Calculated properties

Within PBEsol, an atomically thin sheet of Bi2S3 is found to have an electron affinity of 5.36 eV.

An atomically thin sheet of Bi2Te3 was studied in SevenNet-l3i5 (machine-learned potential), where its mean in-plane Young's modulus of the sheet equals 33.34 N/m.